Cs2Cu7Se6 (C222, No. 21) was studied in r²SCAN, where its calculated band gap equals 0.00 eV.